First-principles data

We ran TM on the (010) surface of Ta2VO6 in C2/m (7.4 Å film) and found that its electron affinity is 3.05 eV.
When the KLiZnTe₂(100) surface in C2/m (film thickness 12.0 Å) is calculated with TASK, the electron affinity is 1.11 eV.
We ran DFT (PBEsol) on the Sc₆TeO₁₂(101̄1) surface in R3̄ (film thickness 11.8 Å) and found that its electron affinity is 3.44 eV.
We ran r2SCAN meta-GGA on the (100) surface of Ga2BN2P in Imm2 (6.4 Å film) and found that its electron affinity is 3.51 eV.
We ran HSE06+D3(BJ) on a nanosheet of YBr₃ (yttrium bromide) in R3̄ (number of layers: 4) and found that its electron affinity is 3.10 eV.
When the SrGeV₂O₈(100) surface in C2/m (film thickness 8.4 Å) is calculated with HSE06 hybrid DFT, the electron affinity is 4.98 eV.
We ran HSE06 hybrid DFT on the RbPtO₆I(112̄0) surface in P312 (film thickness 10.4 Å) and found that its electron affinity is 4.77 eV.
When a nanosheet of InGeTe₃ in P3̄1m (1L) is calculated with r2SCAN+D3(BJ), the electron affinity is 4.23 eV.
We ran r2SCAN meta-GGA on a (100) slab of TiGeO₄ (thickness ≈ 9 Å, indices referred to the ordered cell, Hf substituted for the outermost Ti) and found that its electron affinity is 3.62 eV.
When the Sr₂PtH₆(110) surface in Cmce (film thickness 7.7 Å) is calculated with HSE06 hybrid DFT, the electron affinity is 1.55 eV.
We ran HSE06 hybrid DFT on P substituting for Se (next to 1 Rh and 2 Sb) in a sheet of RhSbSe4 (1 in 24) and found that its electron affinity is 5.36 eV.
We ran r2SCAN meta-GGA on the Ga₂Al₃PAs₄(112̄0) surface in R3m (film thickness 6.0 Å) and found that its electron affinity is 4.91 eV.
We ran HSE12 on the (100) facet of LuScO₃ (lutetium scandate) in Pnma (film thickness 11.3 Å) and found that its electron affinity is 2.06 eV.
We ran DFT (PBEsol) on the (100) surface of RbCaCl3 in P4/mbm (7.4 Å film) and found that its electron affinity is 1.87 eV.
We ran r2SCAN meta-GGA on the Pb₄SnSe₂Te₃(100) surface in Imm2 (film thickness 8.9 Å) and found that its electron affinity is 3.72 eV.
When the (010) facet of ZnSiO₃ (zinc metasilicate) in Pnc2 (film thickness 7.2 Å) is calculated with r2SCAN+D3(BJ)-ATM, the electron affinity is 3.48 eV.
When the double perovskite CaHe₂ZrF₆(110) surface (film thickness 12.1 Å) is calculated with r2SCAN meta-GGA, the electron affinity is 2.78 eV.
We ran SCAN+rVV10 on the NaCuZrTe₃(100) surface in Pnma (film thickness 22.1 Å) and found that its electron affinity is 3.55 eV.
When the CdHg₄Se₃Te₂(100) surface in Imm2 (film thickness 4.5 Å) is calculated with DFT-LDA, the electron affinity is 4.18 eV.
When the CsLuTe₂(112̄0) surface in P6₃/mmc (film thickness 8.8 Å) is calculated with HSE06 hybrid DFT, the electron affinity is 2.07 eV.
We ran r2SCAN-L on the SrNiF₆(112̄0) surface in R3̄m (film thickness 7.1 Å) and found that its electron affinity is 7.10 eV.
We ran HSE06+D3 on a nanosheet of HfSnSe₄ in P2₁/m (number of layers: 2) and found that its electron affinity is 5.05 eV.
We ran GAM on the YScCTe(112̄0) surface in P6₃mc (film thickness 3.7 Å) and found that its electron affinity is 2.70 eV.
When the (001) surface of InGaTe3 in P21/c (22.1 Å film) is calculated with rMS-RPBEl, the electron affinity is 4.09 eV.
We ran HSE06 hybrid DFT on the cesium sodium iron chloride double perovskite(110) surface (film thickness 7.3 Å) and found that its electron affinity is 4.25 eV.
When the MgCdZn₃Te₅(010) surface in Cm (film thickness 4.4 Å) is calculated with HSE06 hybrid DFT, the electron affinity is 2.83 eV.
We ran r2SCAN meta-GGA on the CsRbTlSb(010) surface in Imm2 (film thickness 6.2 Å) and found that its electron affinity is 0.90 eV.
When the half-Heusler ThRhSb(110) surface (film thickness 7.0 Å) is calculated with HSE06 hybrid DFT, the electron affinity is 3.23 eV.
We ran LAK on the GaAlN₂(100) surface in Pna2₁ (film thickness 8.2 Å) and found that its electron affinity is 3.23 eV.
We ran HSE06 hybrid DFT on the Zn₅S₄Se(100) surface in I4̄m2 (film thickness 7.7 Å) and found that its electron affinity is 3.15 eV.
We ran HSE06 hybrid DFT on a nanosheet of Ca₂MnBr₆ and found that its electron affinity is 2.89 eV.
When the CaBiO₂I(100) surface in I4mm (film thickness 4.0 Å) is calculated with r2SCAN+D3(BJ), the electron affinity is 2.92 eV.